{"formula": "3C-silicon carbide", "sg": "F-43m", "case": "I on the C site (IC), charge +1, no free-carrier scattering, 1e20 defects/cm³", "xc": "PBEsol (partly with r2SCAN force constants) + T-matrix and Boltzmann transport", "remark": "the same calculation in r2SCAN missed its lab check on dopants that give free carriers; the defect's scattering is probably a little low; may not be converged in the phonon mesh; from a small supercell, whose images affect the defect strongly", "reduction in lattice thermal conductivity at 300 K [%]": 66, "300 K thermal resistivity rise due to defects [m K/kW]": 4.1}